DFT results

formula; space group; system; functional; remark; result
Ni3Sb; Pm-3m; -; DFT-LDA; doubtful: it includes the strain energy of another functional's geometry; energy relative to the Pmmn structure 15.09 meV/atom
Pt₃Cd₃Pb₂; #25; fixed Pt₃Cd₃Sn₂ cell; DFT (PBEsol); doubtful; density of states within about 0.2 eV of the Fermi level 0.370 states/eV per atom